Computed values

When YZrN<sub>2</sub> [R-3m, No. 166] is calculated with r2SCAN meta-GGA, the elastic shear modulus is 156 GPa, the E-modulus is 378 GPa, the Poisson ratio is 0.21, the crystal density is 6.57 g cm⁻³, the inverse volume compressibility is 216 GPa and the universal elastic anisotropy (A<sub>U</sub>) is 0.04.